We ran r2SCAN on Ta2MoN5 (P-1) and found that its crystal density is 8.87 g/cm3, its energy relative to competing phases is 79 meV atom⁻¹, its energy of cohesion is 6.62 eV atom⁻¹ and its DOS(E_F) is 0.03 per eV per atom.

When Cu5MnSe5 (#119) is calculated with r2SCAN+rVV10, the crystal density is 6.27 g/cm3, the energy of cohesion is 3.69 eV atom⁻¹ and the DOS(E_F) is 0.536 per eV per atom.

We ran r2SCAN+rVV10 on the (1-10) Co3H3Mn4O16Si surface (#1) (remark: may be polar) and found that its specific surface energy is 1.61 J m⁻².

We ran r2SCAN on SiTi3 (#86) and found that its shear modulus is 71 GPa and its Young modulus is 182 GPa.

We ran r2SCAN+rVV10, at 300 K with vibrations on Cs2Te (Fm-3m) and found that its equilibrium volume at 300 K (r2SCAN + phonons) is 59.23 Å³ per atom.

When ZnCrTiSe3S (Cmcm) is calculated with r2SCAN+rVV10, the ΔH_f is -1.09 eV atom⁻¹.

We ran r2SCAN on Ga7H4K8MnO20 (#1) and found that its volume is 15.1 Å³ per atom.

We ran r2SCAN on the (10-2) cobalt monosilicide surface (#14) (no spin) and found that its work function φ is 5.02 eV. As measured, CoSi (P213) has a work function of 4.87 eV (polycrystal).